When Cd₂Ge₂PSb₃ in C2, no. 5 is calculated with Boltzmann equation in r2SCAN+rVV10, the fraction of the phonon thermal conductivity carried by interband tunneling at 300 K (r2SCAN BTE) is 1.30 %, the r2SCAN+rVV10 anisotropy ratio (max/min) of the lattice thermal conductivity at 300 K is 1.14, the lowest directional κ_L at 300 K (r2SCAN+vdW) is 3.88 W m-1 K-1, the mean relative phonon linewidth at 300 K (dispersion-corrected r2SCAN) is 1.3 % and the κ_l,avg (300 K, phonon BTE, r2SCAN) is 4.16 W m-1 K-1. Measurements on BN (F-43m) find a thermal conductivity of 749 W/(m K) (cubic, 300 K). When BN in F4̄3m, no. 216 is calculated with Boltzmann equation in r2SCAN, the fraction of the phonon thermal conductivity carried by interband tunneling at 300 K (r2SCAN BTE) is 0.00 %, the ratio of maximum to minimum directional lattice thermal conductivity at 300 K from the Boltzmann transport equation with the r2SCAN functional is 1.00, the smallest principal value of the lattice thermal conductivity tensor at 300 K from the Boltzmann transport equation with r²SCAN is 849.88 W m-1 K-1, the average relative linewidth ⟨Γ/ω⟩ at 300 K from the r2SCAN phonon Boltzmann equation is 0.00 % and the average lattice thermal conductivity at 300 K (r2SCAN) is 849.88 W m-1 K-1.